Relaxed structures from a DFT study of Ti on Ga's site in Ga2O3 (C2/m)

They can include metastable forms and reference structures, such as a clean host or a free molecule. Learned potentials proposed many of the starting structures, and made any amorphous part.

A periodic cell (Ga67O102Ti, net moment 1 μB), relaxed in HSE06:
170
Lattice="-3.3507 -4.5598 -11.2842 -1.3888 -12.1593 5.641 -10.8679 6.0797 -5.6454" pbc="T T T"
Ga -13.519 1.519 -15.265
O -13.064 -4.561 -13.494
O -13.067 -1.52 -13.492
O -13.059 1.522 -13.491
Ga -10.182 -0.008 -12.951
Ga -10.179 -3.045 -12.95
O -9.187 -4.562 -12.662
O -9.192 -1.526 -12.659
Ga -13.404 -6.081 -12.336
Ga -13.405 -3.041 -12.336
Ga -13.404 0.001 -12.334
O -11.516 -6.082 -11.653
O -11.521 -3.04 -11.653
O -5.386 -4.56 -11.647
O -11.521 -0.003 -11.65
O -13.566 -7.601 -10.927
O -7.436 -6.079 -10.93
O -13.57 -4.561 -10.927
O -7.441 -3.044 -10.922
O -13.573 -1.52 -10.927
Ga -11.683 -10.645 -10.246
Ga -11.675 -7.6 -10.247
Ga -5.551 -6.079 -10.238
Ga -11.684 -4.555 -10.247
Ga -5.549 -3.041 -10.239
Ga -11.686 -1.518 -10.242
Ga -11.685 1.52 -10.238
O -9.763 -7.6 -9.901
O -3.639 -6.08 -9.912
O -9.776 -4.552 -9.929
O -9.775 -1.518 -9.916
O -9.776 1.516 -9.912
Ga -8.779 -9.133 -9.637
Ga -8.78 -6.067 -9.638
Ga -8.785 -3.036 -9.625
Ga -8.784 -0.001 -9.626
O -12.026 -12.164 -9.085
O -12.026 -9.122 -9.092
O -5.895 -7.599 -9.078
O -12.027 -6.078 -9.093
O -5.886 -4.559 -9.082
O -12.029 -3.037 -9.086
O -5.89 -1.523 -9.08
O -12.029 0.001 -9.083
O -12.017 3.044 -9.082
O -8.32 -9.181 -7.871
O -8.32 -6.019 -7.872
O -8.329 -3.02 -7.851
O -8.327 0.006 -7.851
O -8.33 -12.18 -7.849
Ga -5.436 -13.68 -7.305
Ga -5.437 -10.643 -7.306
Ga -11.595 -9.135 -7.316
Ga -5.421 -7.599 -7.306
Ga -11.595 -6.064 -7.317
Ga -5.437 -4.556 -7.306
Ga -11.572 -3.033 -7.31
Ga -5.438 -1.519 -7.306
Ga -11.569 0.004 -7.309
Ga -11.565 3.042 -7.306
O -4.447 -12.162 -7.017
O -10.59 -10.644 -7.022
O -4.447 -9.124 -7.016
O -10.618 -7.6 -7.027
O -4.446 -6.075 -7.016
O -10.591 -4.556 -7.023
O -4.448 -3.037 -7.016
O -10.582 -1.515 -7.019
O -10.579 1.521 -7.017
O -10.576 4.561 -7.019
Ga -8.668 -13.691 -6.687
Ga -8.67 -10.666 -6.688
Ti -8.684 -7.6 -6.69
Ga -8.671 -4.533 -6.69
Ga -2.541 -3.038 -6.685
Ga -8.669 -1.508 -6.691
Ga -8.667 1.522 -6.69
O -6.775 -13.685 -6.005
O -6.769 -10.653 -6.002
O -12.912 -9.121 -6.003
O -6.758 -7.6 -6.001
O -12.912 -6.076 -6.004
O -6.77 -4.547 -6.004
O -6.777 -1.514 -6.007
O -6.778 1.52 -6.005
O -8.83 -12.176 -5.281
O -8.827 -9.188 -5.267
O -8.827 -6.011 -5.268
O -2.703 -4.558 -5.279
O -8.831 -3.024 -5.284
O -2.699 -1.519 -5.278
O -8.831 0.004 -5.283
O -8.83 3.039 -5.282
Ga -6.936 -12.166 -4.598
Ga -6.94 -9.136 -4.589
Ga -13.064 -7.598 -4.597
Ga -6.941 -6.065 -4.59
Ga -6.939 -3.034 -4.601
Ga -6.941 0.001 -4.598
Ga -6.943 3.037 -4.599
O -5.025 -15.2 -4.27
O -5.024 -12.164 -4.268
O -5.03 -9.123 -4.267
O -11.142 -7.598 -4.284
O -5.031 -6.078 -4.269
O -11.164 -4.553 -4.271
O -5.027 -3.036 -4.271
O -11.16 -1.518 -4.275
O -5.03 0 -4.27
O -11.159 1.521 -4.273
Ga -4.035 -13.682 -3.979
Ga -4.04 -10.643 -3.979
Ga -10.169 -9.129 -3.978
Ga -4.045 -7.6 -3.982
Ga -10.169 -6.068 -3.978
Ga -4.044 -4.558 -3.982
Ga -10.171 -3.036 -3.985
Ga -4.04 -1.518 -3.981
Ga -10.172 0.001 -3.984
Ga -10.169 3.04 -3.984
O -7.273 -10.651 -3.432
O -7.29 -7.6 -3.448
O -7.274 -4.548 -3.434
O -7.282 -1.518 -3.441
O -7.285 1.518 -3.44
O -3.578 -13.679 -2.203
O -3.583 -10.641 -2.203
O -9.715 -9.119 -2.205
O -3.587 -7.6 -2.207
O -9.713 -6.077 -2.205
O -3.583 -4.559 -2.209
O -9.712 -3.04 -2.211
O -3.58 -1.521 -2.208
O -3.583 1.514 -2.205
Ga -6.823 -10.641 -1.658
Ga -6.829 -7.599 -1.67
Ga -6.821 -4.557 -1.661
Ga -6.825 -1.521 -1.668
O -5.836 -12.161 -1.37
O -5.839 -9.117 -1.377
O -5.838 -6.081 -1.382
O -11.965 -4.559 -1.377
O -5.835 -3.037 -1.368
Ga -3.926 -6.08 -1.051
Ga -3.922 -3.04 -1.051
Ga -3.929 -12.16 -1.043
Ga -3.928 -9.118 -1.047
Ga -10.055 -7.599 -1.049
Ga -10.053 -4.557 -1.049
Ga -3.924 -0.004 -1.048
O -2.042 -9.116 -0.363
O -8.168 -7.601 -0.37
O -2.04 -6.079 -0.364
O -8.164 -4.558 -0.366
O -2.036 -3.039 -0.362
O -4.092 -10.638 0.363
O -4.092 -7.598 0.362
O -10.218 -6.081 0.359
O -4.088 -4.56 0.353
Ga -2.205 -10.635 1.049
Ga -2.204 -7.599 1.045
Ga -2.203 -4.56 1.046
O -6.421 -9.123 1.368
O -6.424 -6.088 1.356
Ga -5.432 -10.64 1.662
Ga -5.434 -7.604 1.66
O -2.537 -12.16 2.204
O -2.546 -9.117 2.205
O -2.539 -6.08 2.203
Ga -2.084 -12.158 3.98

A periodic cell (Ga67O102Ti, charge +1), relaxed in HSE06:
170
Lattice="-3.3507 -4.5598 -11.2842 -1.3888 -12.1593 5.641 -10.8679 6.0797 -5.6454" pbc="T T T"
Ga -13.562 1.52 -15.252
O -13.054 -4.551 -13.495
O -13.046 -1.507 -13.494
O -13.054 1.521 -13.492
Ga -10.183 -3.045 -12.951
Ga -10.165 -0.004 -12.889
O -9.192 -4.56 -12.662
O -9.189 -1.524 -12.673
Ga -13.403 -6.065 -12.344
Ga -13.4 -3.031 -12.336
Ga -13.411 0.004 -12.327
O -11.516 -6.083 -11.656
O -5.396 -4.56 -11.647
O -11.518 -3.037 -11.648
O -11.522 0.006 -11.638
O -13.549 -7.625 -10.91
O -7.45 -6.084 -10.922
O -13.564 -4.564 -10.926
O -7.446 -3.038 -10.927
O -13.567 -1.516 -10.925
Ga -11.67 -7.556 -10.274
Ti -11.679 -10.639 -10.178
Ga -5.566 -6.083 -10.237
Ga -11.685 -4.546 -10.236
Ga -5.563 -3.04 -10.239
Ga -11.686 -1.517 -10.228
Ga -11.689 1.524 -10.219
O -9.78 -7.609 -9.908
O -3.649 -6.086 -9.916
O -9.776 -4.56 -9.916
O -9.771 -1.517 -9.922
O -9.769 1.521 -9.918
Ga -8.753 -9.104 -9.621
Ga -8.789 -6.077 -9.623
Ga -8.787 -3.039 -9.626
Ga -8.78 0 -9.625
O -11.982 -12.112 -9.072
O -11.983 -9.167 -9.071
O -5.901 -7.604 -9.079
O -12.021 -6.082 -9.084
O -5.894 -4.561 -9.081
O -12.026 -3.036 -9.076
O -5.896 -1.519 -9.083
O -12.023 0.003 -9.073
O -12.023 3.046 -9.073
O -8.333 -12.155 -7.85
O -8.326 -3.043 -7.853
O -8.321 -0.003 -7.852
O -8.335 -9.123 -7.848
O -8.331 -6.083 -7.85
Ga -5.436 -13.676 -7.304
Ga -5.426 -10.637 -7.305
Ga -5.436 -7.599 -7.306
Ga -11.572 -6.072 -7.305
Ga -5.443 -4.561 -7.305
Ga -11.564 -3.035 -7.302
Ga -5.438 -1.522 -7.309
Ga -11.558 0.003 -7.3
Ga -11.567 3.043 -7.298
Ga -11.554 -9.114 -7.246
O -4.441 -12.16 -7.011
O -10.57 -10.639 -7.024
O -4.44 -9.115 -7.017
O -10.579 -7.594 -7.025
O -4.449 -6.078 -7.018
O -10.58 -4.558 -7.015
O -4.45 -3.042 -7.019
O -10.573 -1.517 -7.015
O -10.572 1.527 -7.013
O -10.578 4.564 -7.006
Ga -8.662 -13.683 -6.69
Ga -8.652 -10.64 -6.68
Ga -8.663 -7.596 -6.685
Ga -8.669 -4.561 -6.692
Ga -2.545 -3.04 -6.681
Ga -8.663 -1.525 -6.696
Ga -8.664 1.509 -6.7
O -6.78 -13.676 -6.009
O -6.771 -10.64 -6.009
O -12.911 -9.12 -5.996
O -6.778 -7.603 -6.007
O -12.907 -6.08 -6.003
O -6.782 -4.564 -6.006
O -6.778 -1.521 -6.009
O -6.773 1.523 -6.017
O -8.831 -12.158 -5.288
O -8.83 -9.121 -5.284
O -8.832 -6.084 -5.279
O -2.702 -4.558 -5.277
O -8.829 -3.041 -5.284
O -2.702 -1.52 -5.278
O -8.824 0.008 -5.286
O -8.808 3.065 -5.269
Ga -6.937 -12.163 -4.6
Ga -6.936 -9.121 -4.6
Ga -13.074 -7.592 -4.587
Ga -6.943 -6.082 -4.601
Ga -6.944 -3.045 -4.602
Ga -6.942 -0.013 -4.6
Ga -6.927 2.997 -4.634
O -5.037 -15.194 -4.275
O -5.024 -12.162 -4.274
O -5.027 -9.122 -4.27
O -11.157 -7.601 -4.268
O -5.033 -6.082 -4.268
O -11.157 -4.558 -4.261
O -5.035 -3.041 -4.271
O -11.151 -1.517 -4.269
O -5.034 0.001 -4.275
O -11.151 1.524 -4.275
Ga -4.042 -13.68 -3.977
Ga -4.038 -10.641 -3.982
Ga -10.167 -9.121 -3.98
Ga -4.042 -7.6 -3.982
Ga -10.171 -6.079 -3.978
Ga -4.048 -4.56 -3.982
Ga -10.166 -3.038 -3.985
Ga -4.047 -1.52 -3.983
Ga -10.163 0.004 -3.986
Ga -10.169 3.042 -3.98
O -7.281 -10.641 -3.445
O -7.287 -7.602 -3.439
O -7.29 -4.564 -3.438
O -7.288 -1.525 -3.442
O -7.28 1.523 -3.446
O -3.569 -13.689 -2.206
O -3.582 -10.644 -2.206
O -9.708 -9.122 -2.204
O -3.587 -7.602 -2.206
O -9.723 -6.079 -2.191
O -3.59 -4.559 -2.207
O -9.707 -3.035 -2.205
O -3.593 -1.519 -2.207
O -3.59 1.523 -2.209
Ga -6.814 -10.645 -1.676
Ga -6.814 -7.602 -1.673
Ga -6.817 -4.565 -1.673
Ga -6.82 -1.522 -1.673
O -5.833 -12.165 -1.378
O -5.839 -9.122 -1.366
O -5.836 -6.082 -1.359
O -11.967 -4.558 -1.365
O -5.844 -3.044 -1.364
Ga -3.921 -9.124 -1.051
Ga -10.063 -7.611 -1.061
Ga -3.917 -6.081 -1.055
Ga -10.064 -4.545 -1.063
Ga -3.926 -3.038 -1.052
Ga -3.93 0.001 -1.05
Ga -3.923 -12.163 -1.047
O -2.037 -9.117 -0.359
O -8.158 -7.575 -0.356
O -2.035 -6.077 -0.361
O -8.16 -4.586 -0.355
O -2.043 -3.041 -0.361
O -4.091 -10.635 0.363
O -4.087 -7.595 0.36
O -10.205 -6.081 0.403
O -4.09 -4.565 0.36
Ga -2.193 -7.597 1.047
Ga -2.196 -4.56 1.046
Ga -2.202 -10.635 1.05
O -6.426 -9.11 1.373
O -6.426 -6.079 1.368
Ga -5.433 -10.642 1.658
Ga -5.401 -7.614 1.661
O -2.543 -12.154 2.21
O -2.544 -9.114 2.207
O -2.54 -6.078 2.205
Ga -2.092 -12.156 3.985

A periodic cell (Ga67O102Ti, charge +1), relaxed in HSE06:
170
Lattice="-3.3507 -4.5598 -11.2842 -1.3888 -12.1593 5.641 -10.8679 6.0797 -5.6454" pbc="T T T"
Ga -13.521 1.52 -15.266
O -13.06 -4.56 -13.489
O -13.063 -1.518 -13.491
O -13.056 1.525 -13.493
Ga -10.17 -3.04 -12.945
Ga -10.168 -0.002 -12.949
O -9.181 -1.52 -12.655
O -9.186 -4.563 -12.65
Ga -13.409 -6.076 -12.331
Ga -13.394 -3.04 -12.333
Ga -13.391 0.004 -12.335
O -11.514 -6.08 -11.643
O -5.39 -4.564 -11.647
O -11.511 -3.041 -11.645
O -11.507 0.004 -11.65
O -13.574 -7.599 -10.921
O -7.435 -6.085 -10.933
O -13.566 -4.562 -10.922
O -7.439 -3.043 -10.924
O -13.561 -1.519 -10.925
Ga -11.694 -7.599 -10.251
Ga -11.683 -10.642 -10.245
Ga -5.546 -6.083 -10.245
Ga -11.684 -4.556 -10.241
Ga -5.557 -3.049 -10.236
Ga -11.677 -1.521 -10.237
Ga -11.68 1.518 -10.236
O -9.775 -7.6 -9.907
O -3.64 -6.081 -9.908
O -9.768 -4.555 -9.899
O -9.765 -1.52 -9.91
O -9.763 1.524 -9.923
Ga -8.792 -9.125 -9.685
Ga -8.792 -6.075 -9.683
Ga -8.774 -3.034 -9.621
Ga -8.786 0.002 -9.615
O -12.015 -12.156 -9.081
O -12.011 -9.116 -9.083
O -5.903 -7.601 -9.08
O -12.013 -6.084 -9.081
O -5.911 -4.572 -9.078
O -12.016 -3.042 -9.078
O -5.903 -1.529 -9.077
O -12.013 -0.001 -9.08
O -12.016 3.039 -9.081
O -8.363 -9.072 -7.86
O -8.364 -6.127 -7.859
O -8.325 -12.157 -7.846
O -8.326 -3.042 -7.842
O -8.319 0.005 -7.845
Ga -5.439 -13.678 -7.304
Ga -5.436 -10.639 -7.309
Ga -11.593 -9.135 -7.31
Ga -5.395 -7.599 -7.32
Ga -11.594 -6.065 -7.308
Ga -5.437 -4.561 -7.308
Ga -11.562 -3.037 -7.304
Ga -5.443 -1.523 -7.302
Ga -11.56 0.001 -7.304
Ga -11.558 3.041 -7.306
O -4.454 -12.156 -7.012
O -10.566 -10.63 -7.023
O -4.441 -9.125 -7.01
O -10.569 -7.6 -7.015
O -4.44 -6.073 -7.011
O -10.569 -4.569 -7.02
O -4.455 -3.043 -7.012
O -10.572 -1.521 -7.012
O -10.571 1.521 -7.017
O -10.573 4.562 -7.02
Ti -8.666 -7.6 -6.753
Ga -8.661 -13.693 -6.694
Ga -8.676 -10.683 -6.657
Ga -8.679 -4.516 -6.654
Ga -2.543 -3.039 -6.688
Ga -8.664 -1.506 -6.688
Ga -8.662 1.525 -6.686
O -6.782 -13.675 -6.004
O -6.797 -10.614 -6.02
O -12.905 -9.115 -6.007
O -6.79 -7.599 -6.05
O -12.908 -6.084 -6.007
O -6.798 -4.585 -6.019
O -6.783 -1.528 -6.002
O -6.777 1.521 -6.003
O -8.83 -12.155 -5.274
O -8.835 -9.093 -5.292
O -8.837 -6.104 -5.291
O -2.695 -4.558 -5.281
O -8.834 -3.043 -5.27
O -2.703 -1.522 -5.281
O -8.828 0.001 -5.278
O -8.824 3.044 -5.282
Ga -6.943 -12.174 -4.586
Ga -6.931 -9.134 -4.584
Ga -13.078 -7.598 -4.592
Ga -6.931 -6.068 -4.586
Ga -6.942 -3.028 -4.588
Ga -6.943 0.006 -4.592
Ga -6.937 3.041 -4.595
O -5.038 -15.203 -4.268
O -5.037 -12.159 -4.274
O -5.028 -9.121 -4.282
O -11.159 -7.597 -4.288
O -5.028 -6.084 -4.282
O -11.156 -4.557 -4.28
O -5.035 -3.046 -4.275
O -11.162 -1.514 -4.268
O -5.033 -0.002 -4.272
O -11.156 1.523 -4.268
Ga -4.052 -13.682 -3.98
Ga -4.041 -10.643 -3.982
Ga -10.178 -9.114 -3.974
Ga -4.035 -7.603 -3.986
Ga -10.181 -6.077 -3.973
Ga -4.039 -4.563 -3.989
Ga -10.181 -3.034 -3.971
Ga -4.048 -1.523 -3.988
Ga -10.168 0.003 -3.979
Ga -10.163 3.041 -3.983
O -7.272 -7.6 -3.456
O -7.288 -10.644 -3.442
O -7.287 -4.557 -3.443
O -7.285 -1.516 -3.435
O -7.28 1.524 -3.435
O -3.587 -13.68 -2.207
O -3.583 -10.645 -2.208
O -9.705 -9.115 -2.208
O -3.584 -7.605 -2.211
O -9.708 -6.077 -2.208
O -3.583 -4.566 -2.215
O -9.714 -3.038 -2.201
O -3.583 -1.523 -2.215
O -3.58 1.516 -2.211
Ga -6.829 -10.641 -1.662
Ga -6.824 -7.6 -1.669
Ga -6.828 -4.558 -1.666
Ga -6.827 -1.519 -1.663
O -5.844 -12.162 -1.378
O -5.838 -9.121 -1.385
O -5.838 -6.078 -1.379
O -11.968 -4.557 -1.377
O -5.837 -3.041 -1.37
Ga -3.925 -9.124 -1.051
Ga -3.921 -6.087 -1.06
Ga -3.918 -3.044 -1.068
Ga -3.92 -0.002 -1.059
Ga -3.934 -12.162 -1.048
Ga -10.052 -7.597 -1.046
Ga -10.059 -4.558 -1.047
O -2.036 -9.123 -0.364
O -8.163 -7.595 -0.368
O -2.037 -6.079 -0.364
O -8.165 -4.558 -0.362
O -2.036 -3.041 -0.366
O -4.084 -4.559 0.349
O -4.09 -10.642 0.357
O -4.088 -7.599 0.357
O -10.217 -6.076 0.361
Ga -2.207 -10.634 1.049
Ga -2.204 -7.595 1.046
Ga -2.194 -4.56 1.039
O -6.415 -9.121 1.369
O -6.416 -6.085 1.379
Ga -5.431 -10.643 1.655
Ga -5.423 -7.607 1.658
O -2.54 -12.156 2.204
O -2.545 -9.115 2.204
O -2.558 -6.07 2.205
Ga -2.085 -12.158 3.981
